DFT results

compound	space group	case	method	remark	result
C₄H₅PO₄S	P-1	-	r²SCAN+rVV10	-	wavenumber of the lowest-lying optical phonon at the Brillouin zone centre (negative if imaginary) 48.31 cm^-1
PbGa₂Se₂Te₂	Cccm	on the lattice of BaGa2Se2Te2	HISS	-	calculated direct band gap 2.227 eV
EuSe₂	P4/nmm	-	PBEsol	-	calculated VBM–CBM gap 0.00 eV
LaNiBi₂	P4/nmm	-	optB88-vdW	doubtful: it includes the strain energy of another functional's geometry	ΔE_f -0.51 eV/atom
Ni₃GeS₄	Pmm2	-	PET-OMat-S (machine-learned potential)	-	V/N 17.1 Å³/atom
Sc₂Pd₃Ag	P4mm	-1% biaxial strain in the (001) plane	MACE-MPA-0 (machine-learned potential)	-	V/N 17.6 Å³/atom
CoIn₈	P-62m	-	LDA	-	D(E) averaged from about 0.2 eV below to about 0.2 eV above E_F 0.441 states/eV per atom
CH₃N₃O₂Se	P-1	at 2 GPa	LDA	-	V/N 10.0 Å³/atom